Simulation summary

- P63mc BeO(10-10) on R-3m KHoS2(10-14): r²SCAN+rVV10 with HSE06 band edges (remark: 4f levels left out) valence band step from KHoS₂ to BeO -2.31 eV, conduction band step from KHoS₂ to BeO 4.11 eV
- SrHfO₃(101) (Pnma)/CsPbBr₃(010) (Pnma) heterojunction: r²SCAN+rVV10 with HSE06 band edges valence band step from CsPbBr₃ to SrHfO₃ -2.43 eV, conduction band step from CsPbBr₃ to SrHfO₃ 1.64 eV
- SnO₂(110) (P4₂/mnm)/TeO₂(101) (P4₁2₁2) heterojunction: r²SCAN+rVV10 with HSE06 band edges valence band step from TeO₂ to SnO₂ -1.10 eV, conduction band step from TeO₂ to SnO₂ -2.37 eV
- Ca₂ZnN₂(001) (I4/mmm)/ZnTe(110) (F4̄3m) heterojunction: r²SCAN+rVV10 with HSE06 band edges valence band step from ZnTe to Ca₂ZnN₂ 0.752 eV, conduction band step from ZnTe to Ca₂ZnN₂ 0.317 eV
- Al₂O₃(011̄2) (R3̄c)/CuBS₂(101) (I4̄2d) heterojunction: r²SCAN+rVV10 with HSE06 band edges valence band step from CuBS₂ to Al₂O₃ -3.02 eV, conduction band step from CuBS₂ to Al₂O₃ 2.44 eV
- SiO₂(001) (I4̄2d)/ThO₂(111) (Fm3̄m) heterojunction: r²SCAN+rVV10 with HSE06 band edges valence band step from ThO₂ to SiO₂ -1.41 eV, conduction band step from ThO₂ to SiO₂ 0.384 eV
- Si(111) (Fd3̄m)/Si₂N₂O(010) (Cmc2₁) heterojunction: r²SCAN+rVV10 with HSE06 band edges valence band step from Si₂N₂O to Si 2.36 eV, conduction band step from Si₂N₂O to Si -3.18 eV
- ZnGa₂O₄(110) (Fd3̄m)/Rb₂Se(110) (Fm3̄m) heterojunction, fit 2: r²SCAN+rVV10 with HSE06 band edges valence band step from Rb₂Se to ZnGa₂O₄ -2.09 eV, conduction band step from Rb₂Se to ZnGa₂O₄ -0.303 eV